First-principles data

Within hybrid DFT (HSE06), H_ad–Mn_W complex, free-standing 2H-phase WSe₂ single layer (remark: the same atoms are lower as another defect; such sites, shapes and spins missed their lab check) is found to have a Bader net charge on manganese in charge state -1 of 1.02 e, a shortest H–Se interatomic distance at charge -1 of 1.49 Å, a z(H) − z(outer atomic plane), charge state q = -1 of 1.15 Å, a Bader net charge on hydrogen in charge state -1 of -0.10 e, a net spin polarization N_↑ − N_↓ in the -2 charge state of 4 μB and a shortest Mn–Se interatomic distance at charge -2 of 2.42 Å. Within r2SCAN+rVV10, a top Mn atom (originally bonded to 5 Cl) carrying 1 PMe3 on MnCl₂(101̄4) surface (simulation cell with a 1.58 nm² cross-section parallel to the surface) is found to have a Bader charge of the Mn atom of 1.36 e, a total Bader charge on the ligands of 0.16 e, a distance the Mn atom is displaced outwards of 0.35 Å, a shortest manganese–surface bond length of 2.46 Å and a number of surface bonds retained by the Mn atom of 5.